Computed values

According to CHGNet 0.3.0 (machine-learned potential), cubic Sc$_{2}$Ti$_{6}$N in Fm-3m, #225 (+1.5% strain applied along the [001] axis) has a volume of 17.0 Å³/atom.